Computed values

[PBE] PdNiSeTe (P3m1, #156), (11-20) facet, 7.9 Å thick layer: avg. NN distance rNN = 2.474 Å, vertical distance between the film's topmost and bottommost nuclei = 6.287 Å, minimum distance between any two atoms = 2.338 Å
[r2SCAN] rock-salt PbSe (Fm-3m), (001) surface, 9.2 Å film: avg. NN distance rNN = 2.986 Å, vertical distance between the film's topmost and bottommost nuclei = 6.030 Å, minimum distance between any two atoms = 2.957 Å
[PBEsol] ordered Ge0.5Si0.5O2 (Cmmm, #65), (100) facet, 12.1 Å thick layer: avg. NN distance rNN = 1.769 Å, vertical distance between the film's topmost and bottommost nuclei = 11.72 Å, minimum distance between any two atoms = 1.685 Å
[PBE] rock-salt ScP (Fm-3m), (001) surface, 10.6 Å film: avg. NN distance rNN = 2.617 Å, vertical distance between the film's topmost and bottommost nuclei = 8.134 Å, minimum distance between any two atoms = 2.576 Å
[PBE] ordered NiGe0.5Si0.5 (Pmc2_1, #26), (010) facet, 17.2 Å thick layer: avg. NN distance rNN = 2.309 Å, vertical distance between the film's topmost and bottommost nuclei = 15.73 Å, minimum distance between any two atoms = 2.232 Å
[PBEsol] Na6ZnSn2 (C2/m, #12), (010) facet, 5.4 Å thick layer: avg. NN distance rNN = 2.844 Å, vertical distance between the film's topmost and bottommost nuclei = 3.278 Å, minimum distance between any two atoms = 2.546 Å
[r2SCAN] zinc-blende GaSb (F-43m), (110) surface, 6.6 Å film: avg. NN distance rNN = 2.650 Å, vertical distance between the film's topmost and bottommost nuclei = 4.854 Å, minimum distance between any two atoms = 2.639 Å
[PBE+D3(BJ)] PdTaNbSe6 (Cm, #8), free-standing 2D crystal, 1L: avg. NN distance rNN = 2.533 Å, thickness excluding van der Waals radii = 3.948 Å, cell parameter a = 3.350 Å, cell length b = 18.80 Å
[PBE] CeFeNiSi (Cmcm, #63), (001) facet, 6.0 Å thick layer (remark: doubtful): avg. NN distance rNN = 2.417 Å, vertical distance between the film's topmost and bottommost nuclei = 4.114 Å, minimum distance between any two atoms = 2.242 Å
[PBEsol] HfTi2N3 (P-3m1, #164), (10-10) facet, 10.6 Å thick layer: avg. NN distance rNN = 2.042 Å, vertical distance between the film's topmost and bottommost nuclei = 9.389 Å, minimum distance between any two atoms = 1.944 Å
[PBE] ZrTiO4 (C2/m), (100) surface, 15.6 Å film: avg. NN distance rNN = 1.950 Å, vertical distance between the film's topmost and bottommost nuclei = 13.89 Å, minimum distance between any two atoms = 1.807 Å
[PBEsol] CoCu (P-6m2, #187), (11-20) facet, 9.9 Å thick layer: avg. NN distance rNN = 2.376 Å, vertical distance between the film's topmost and bottommost nuclei = 8.596 Å, minimum distance between any two atoms = 2.279 Å